[PBEsol] Nb-W-Mo compound Nb2WMo8 in C2/m, (110)-oriented surface, 9.3 Å film: surface energy = 3.56 J/m²
[r2SCAN+D3(BJ)] In2Sb2Se3Te3 in C2/m, sheet, 2 layers: computed smallest direct gap = 0.943 eV
[r2SCAN+rVV10] Sn4Ge4SSe7 in Pm: lattice constant a = 4.567 Å, lattice constant b = 7.864 Å, lattice constant c = 11.15 Å
[revTPSS] Al7P5As2 in Cm, neutral antisite P on the Al sublattice (site 2 of 7), 42-atom cell, from the pure elements (remark: doubtful: it includes the strain energy of another functional's geometry): formation energy = 2.90 eV